Simulation summary

orthorhombic TiCr3Mn2B4 (titanium chromium manganese boride) (#38); r2SCAN meta-GGA; magnetic moment 0.00 μB/atom
rhombohedral Y4Ti3SnO14 (yttrium titanium tin oxide) (#166); r2SCAN meta-GGA; magnetic moment 0.00 μB/atom
tetragonal Ca3Ni2O6 (calcium nickel oxide) (#139); r2SCAN meta-GGA; magnetic moment 0.00 μB/atom
rhombohedral CdGa4Sb4Se (#160); HSE06 hybrid DFT; magnetic moment 0.00 μB/atom
mullite-type Bi2Al4O9; r²SCAN0; magnetic moment 0.00 μB/atom
monoclinic Tb2MgTiO6 (terbium magnesium titanium oxide) (#14); r²SCANh (remark: 4f moments left out); magnetic moment 0.00 μB/atom
tetragonal RaSrCu2O4 (radium strontium copper oxide) (#123); r²SCAN+U; magnetic moment 0.00 μB/atom
double perovskite Ba2SmSbO6; r2SCAN meta-GGA (remark: 4f moments left out); magnetic moment 0.00 μB/atom
monoclinic Th2C2Te (#15); r2SCAN meta-GGA; magnetic moment 0.00 μB/atom
orthorhombic CaMnSnO4 (calcium manganese tin oxide) (#62); r²SCAN+U; magnetic moment 0.00 μB/atom
rhombohedral Gd3YO6 (gadolinium yttrium oxide) (#148); r2SCAN meta-GGA; magnetic moment 0.00 μB/atom
hexagonal Mn5Ge3 (manganese germanide) (#193); r²SCAN+rVV10; magnetic moment 1.89 μB/atom; vs measured: saturation moment per atom 1.56 μB (Mn5Si3 type)
TmNi4Cd (F-43m); r2SCAN meta-GGA (remark: 4f moments left out); magnetic moment 0.11 μB/atom
tetragonal CuMg3O4 (copper magnesium oxide) (#140); r2SCAN meta-GGA; magnetic moment 0.00 μB/atom
rhombohedral Ba3Mo2O9 (barium molybdenum oxide) (#167); r2SCAN meta-GGA; magnetic moment 0.00 μB/atom
monoclinic sodium zinc orthosilicate (#7); r²SCANh; magnetic moment 0.00 μB/atom